Compound; Case; Functional; Remark; Lower bound on log10 of the ratio of uptake rates, Ru(0001) to SiO2, at 150 °C; log10(uptake rate on Ru(0001) / uptake rate on SiO2) at 150 °C, upper limit
bare Ru(0001) versus amorphous SiO2 with 4.1 OH per nm²; "initial uptake of (ethylcyclopentadienyl)(pyrrolyl)ruthenium after the inhibitor aniline (100 Pa; a full layer wherever it stays), precursor at 10 Pa"; transition-state theory on r2SCAN+rVV10 (no better than guessing on published processes); "this method missed its lab check on sticking probabilities; first steps on ideal surfaces, not a film's selectivity; one patch of a glass that a learned potential made; the limits are for a further step that takes 1 s or no time; the slab has a lower form; this approach missed its lab check on selectivity; uptake on Ru(0001) may be too high; uptake on SiO2 is rough"; 0.0; 7.1